Calculated properties

| Crystal | Case | Method | Remark | Result |
|---|---|---|---|---|
| a-SiO2 surface with OH coverage of 4.1 nm⁻² | etch step (*O)SiF3 + H2S(g) → *OH + SiF3(SH)(g) (H2S breaking the last Si-O back bond; once the site has reacted with 2 HF), Si site, reactant r(Si-F) = 1.56, 1.57, 1.57 Å and r(Si-O) = 1.60 Å, rupture of the 1.60 Å bond, A_cell = 1.45 nm² | RPBE//r2SCAN+rVV10 | not checked against measurements; one patch of a glass that a learned potential made; one site of one small amorphous model; the surface is metastable, as it has a lower form | reactant adsorption energy (negative if bound) -0.11 eV; ΣE(isolated products) − ΣE(isolated reactants) 0.46 eV; E(separated products) − E(separated reactants) at the best site found 0.32 eV; E(adsorbed products) − E(separated reactants) 0.59 eV |
| Si(100)-(2×1):H with one H on each dimer atom | etch step (*Ge)(*Si)(*SiH)SiH + HCl(g) → (*Ge)(*SiH)SiHCl + *SiH (HCl breaking the Si-Si back bond; Ge in place of one of the site's Si neighbours), cell area 1.18 nm² | r2SCAN+rVV10 | not checked against measurements | adsorption energy before reaction (negative if bound) -0.17 eV |